Calculated properties

MgCd4Se5 (I-4), (100) surface, 4.8 Å film
functional: GGA-PBEsol
surface energy: 0.51 J/m2

ZrV₂O₇ (Pa3̄), H_O (next to 1 V), 1 in every 28 substituted
functional: r²SCAN+D3(BJ)-ATM
remark: doubtful: it includes the strain energy of another functional's geometry
substitution energy: 4.18 eV

FePt₂ (P6₃/mmc)
functional: HSE
magnetic moment: 1.44 μB/atom

Ba2ScTiO6 (Fm-3m), neutral Ba vacancy, 30-atom cell, from the pure elements
functional: GGA-PBEsol
formation energy: 9.31 eV

Ba4Sr2O5N (C2), close pair
functional: B3LYP
remark: doubtful: it includes the strain energy of another functional's geometry
interaction energy of the pair (negative for attraction): 0.270 eV

La3InGe (Fmmm), (110) surface, 11.6 Å film
functional: GGA-PBEsol
surface energy: 1.14 J/m2

InGa₂Te₄ (I4̄2m), (101) slab, 10.9 Å slab
functional: HSE
calculated smallest direct gap: 0.340 eV

Pt₈Al (I4/mmm), (100) slab, 16.5 Å slab
functional: r²SCAN
work function: 5.15 eV

Ge₂Bi₃SbTe₈ (P1), Ge_Te× (site 8 of 8), 28-atom supercell, referenced to the pure elements
functional: rev-vdW-DF2
remark: doubtful: it includes the strain energy of another functional's geometry
formation energy: 1.83 eV

RbK₂TlCl₄ (P2/m), S_Cl (next to 3 K, 1 Rb and 2 Tl), 1 in every 16 substituted
functional: MACE-MPA-0 (machine-learned potential)
substitution energy: 2.58 eV

Fe₃PtNi₄ (R3̄m), V_Ni× (next to 6 Fe and 6 Ni), periodic cell with 32 atoms
functional: r²SCAN
mean outward shift of the defect site's first shell of neighbours: -0.009 Å
largest shift of a host atom: 0.049 Å

TiMnRhGe, (110) thin film, slab thickness of about 13 Å
functional: GGA-PBEsol
largest spin moment on one atom: 2.668 μB

fluorite-type RaF₂
functional: HSE
longitudinal speed of sound in a polycrystal: 3.514 km/s
transverse speed of sound in a polycrystal: 1.837 km/s
elastic Debye temperature: 218.8 K

Na₆FeS₄ (P6₃mc), Cu_Fe, 1 in every 4 substituted
functional: PBEsol+DMFT
largest lasting moment of a d shell in the paramagnet: 3.364 μB
largest instantaneous moment of a d shell: 3.433 μB

ZrVMoGe₂ (Pmc2₁)
functional: PET-OMat-S (machine-learned potential)
volume: 16.4 Å³/atom

Ti₄Fe₂As₃, (010) thin film, approximately 11 Å in thickness, {10-10}-oriented in the parent hexagonal frame, zirconium in place of the outermost titanium
functional: r²SCAN
density of states within about 0.2 eV of the Fermi level: 0.577 states/eV per atom
spin polarisation near the Fermi level: -35.03 %
largest spin moment on one atom: 2.700 μB